Computed values

[HSE06+D3] Hf₄O₄TeS₃ (Amm2): relative energy vs. the I4mm ordering with 57% heteroatomic pairs = 3.340 meV/atom
[DFT-r2SCAN] La₆IrO₁₂ (R3̄): RI at 589 nm = 2.635, RI at 193 nm = 2.414, optical constant k at λ = 193 nm = 0.915
[TPSS] MgY (Pm3̄m), with the lattice vectors of MgLa: DOS within ~0.2 eV of EF = 1.309 states/eV per atom, Fermi velocity averaged over the Fermi surface = 3.087 10⁵ m/s
[DFT (LDA)] Cr₄HfSe₈ (P3̄m1): total magnetic moment per atom = 0.82 μB per atom